First-principles data

MACE-MPA-0 (machine-learned potential) run on orthorhombic Sn₂RhCa (Cmcm) finished: cell volume per atom = 22.9 Å^3/atom
HSE12 run on monoclinic Ni₄La₃Si₂ (C2/m), (010) facet, 4.0 Å film (remark: doubtful: it includes the strain energy of another functional's geometry) finished: specific surface energy = 1.24 J m-2
DFT-HSE06 run on Zn₃Ag₃Mg, slab cut parallel to the (0001) plane, about 9 Å thick (on the ordered crystal's own axes) finished: vacuum work function = 4.48 eV
DFT-HSE06 run on trigonal CuCoRhIr (P3m1), (11-20) facet, 6.6 Å film (remark: doubtful) finished: vacuum work function = 4.39 eV
DFT-PBEsol run on VCoPtPd (I-4m2), (100) surface, 9.3 Å film (remark: doubtful) finished: magnetic moment per atom = 0.06 μB per atom
DFT-r2SCAN run on tetragonal NbZrCN (P4mm) finished: density of states N(E) averaged over approximately EF ± 0.4 eV = 0.336 states/eV per atom
HLE17 run on monoclinic SnZrHf₂Se₈ (P2/m) finished: density of states N(E) averaged over approximately EF ± 0.4 eV = 0.208 states/eV per atom
DFT-HSE06 run on In2GaP2Sb (Imm2), (010) surface, 6.3 Å film finished: ionization potential (IP) = 4.82 eV
vdW-DF3-opt1 run on monoclinic AsP₃Te₆ (Cm) finished: energy of mixing ΔE_mix (reference states: As₂Te₃ and P₂Te₃, both in space group R-3m) = 3.177 meV atom⁻¹
DFT-r2SCAN run on cubic Sr₂NaO₆At (Fm-3m) finished: cell volume per atom = 14.2 Å^3/atom
SevenNet-0 (machine-learned potential) run on Sc2Pd2Ga (Immm) finished: lowest optical-branch frequency at the BZ center (negative for an imaginary mode) = 57.85 cm-1
DFT-r2SCAN run on trigonal ZnCdBeTe₃ (P3m1) finished: directionally averaged hole effective mass (harmonic mean) = 0.300 m_0
DFT-HSE06 run on Ge₂S₃Te, 2D sheet finished: calculated band gap Eg = 0.00 eV
DFT (LDA) run on monoclinic TaCsP₂O₈ (C2/m) (remark: doubtful) finished: directionally averaged hole effective mass (harmonic mean) = 3.711 m_0
PET-OMat-S (machine-learned potential) run on monoclinic Ni₅Pt₂Co₂ (C2/m) finished: polycrystalline shear modulus in the Voigt-Reuss-Hill approximation = 90.40 GPa, aggregate Young's modulus Y (VRH) = 233.3 GPa, ν (Hill average) = 0.290, polycrystalline longitudinal elastic wave velocity vl = 4.979 km s⁻¹, shear sound speed (polycrystalline) = 2.706 km s⁻¹, θD from elastic constants = 392.8 K
DFT-r2SCAN run on trigonal Al₉PtMoW (P312), neutral Al-site vacancy (site 3 of 4), 36-atom cell finished: average outward displacement of the defect's nearest neighbors = -0.029 Å, largest displacement of a host atom = 0.155 Å
DFT-HSE06 run on anti-B-sesquioxide-type magnesium nitride finished: calculated maximum gap around the Fermi energy = 2.664 eV, calculated ε(lowest unoccupied) − ε(highest occupied) = 2.664 eV [lab value: Mg3N2 (anti-bixbyite, Ia-3): band gap = 2.8 eV]
WC run on orthorhombic Y₂LiNaF₈ (Cmcm) finished: calculated maximum gap around the Fermi energy = 7.471 eV, calculated ε(lowest unoccupied) − ε(highest occupied) = 7.471 eV
DFT-r2SCAN run on Cu2InAlO4 (C2/m), neutral In vacancy, 32-atom cell finished: average outward displacement of the defect's nearest neighbors = 0.158 Å, largest displacement of a host atom = 0.318 Å
PET-OMat-S (machine-learned potential) run on monoclinic AlGaBAs₃ (Pm) finished: bulk modulus = 77 GPa
DFT (LDA) run on tetragonal ZnScMg₂ (P4mm), Cd substitutional on Zn, 1 in 8 finished: density of states N(E) averaged over approximately EF ± 0.4 eV = 0.686 states/eV per atom
PET-OMat-S (machine-learned potential) run on tetragonal CuRu₂NbTa₂ (P4mm) (remark: doubtful: it relaxed to a cell whose proportions differ from the given one's by over 8%; without LO-TO splitting) finished: top zone-centre optical mode = 198 cm-1
DFT-r2SCAN run on Zr2V3Ir (P63/mmc) finished: enthalpy of formation = -0.46 eV atom⁻¹
DFT-HSE06 run on orthorhombic MgAl₂O₄ (magnesium aluminum oxide) (Cmcm), Mo substitutional on Al, 1 in 12 finished: lattice constant a = 2.800 Å, lattice constant b = 9.239 Å, c-axis length = 9.433 Å, average nearest-neighbor distance at the 6-coordinate dopant site = 2.067 Å, ΔV_atom/V_atom = 2.693 %
DFT-HSE06 run on tetragonal TiLaPO (P4/nmm), Zr substitutional on La, 1 in 8 (remark: doubtful: it includes the strain energy of another functional's geometry) finished: substitutional energy = 1.17 eV
WC run on monoclinic Mg₃S₂Se (Cc), neutral Mg-site vacancy (site 3 of 3), 48-atom cell finished: M_tot per cell = 2 μ_B, largest single-site spin moment (m_max) = 0.601 μ_B
DFT-r2SCAN run on SnGe3 (Cmcm), (001) surface, 4.2 Å film, hydrogen-capped finished: nucleus-to-nucleus film thickness excluding hydrogen atoms = 2.078 Å, minimum interatomic distance excluding H atoms = 2.423 Å
DFT-HSE06 run on rhombohedral Cu₄ScP₂ (R-3m), (11-20) facet, 7.8 Å film (remark: doubtful: it includes the strain energy of another functional's geometry) finished: specific surface energy = 1.11 J m-2
AM05 run on tetragonal W₂B (ditungsten boride) (I4/mcm), Y substitutional on W, 1 in 16 (remark: doubtful: it includes the strain energy of another functional's geometry) finished: substitutional energy = 1.94 eV
RS-DDH run on cubic Pb₂K₂O₃ (I2₁3), Bi substitutional on Pb, 1 in 8 finished: calculated maximum gap around the Fermi energy = 1.610 eV, calculated ε(lowest unoccupied) − ε(highest occupied) = 0.000 eV, largest single-site spin moment (m_max) = 0.059 μ_B
SevenNet-l3i5 (machine-learned potential) run on orthorhombic Al₂NAs (Pmn2₁) finished: cell volume per atom = 15.6 Å^3/atom
PET-MAD-S 1.6 (machine-learned potential) run on triclinic Rb₂As₂SSe₃ (P1), neutral S self-interstitial, 32-atom cell, from the pure elements finished: defect formation enthalpy ΔHf = 0.32 eV